r²SCAN run on interstitial O at the Σ7 (321)[-111] symmetric tilt grain boundary in CsCl-type RuAl, one solute atom per 1.00 nm² (remark: not checked against measurements) finished: interstitial segregation energy from bulk RuAl at the lowest-energy segregation site (negative if exothermic) = -1.01 eV